DD-RSH-CAM gives interstitial Cl in ZrO2 (Pca21) (remark: this charge state isn't settled) a shortest Cl–Zr bond length, q = -5 of 2.44 angstrom.